[r2SCAN+rVV10] structurally distorted (100)-oriented cubic TaN with a bare surface, Cl atom (bonded to Ta of the surface) of the adsorbed product of the step MoO2Cl2 → MoO2Cl* + Cl*, θ = 0.65 nm⁻² (remark: the thin slab distorts; the surface is metastable, as it has a lower form; the program warned about the relaxation's electronic state; the product may have lower forms): Cl–Ta(surf) bond length = 2.37 Å, z coordinate relative to the highest non-hydrogen atom of the slab without adsorbate = 1.8 Å
[r2SCAN+rVV10] Si(100)-2×1 surface saturated with H–Si–Si–NH2 dimers, all oriented the same way within a row, Cl atom (bonded to Ta; one of 5 alike) of intact adsorbed TaCl5, θ = 0.85 nm⁻²: bond length d(Cl-Ta) = 2.34 Å, z coordinate relative to the highest non-hydrogen atom of the slab without adsorbate = 1.9 Å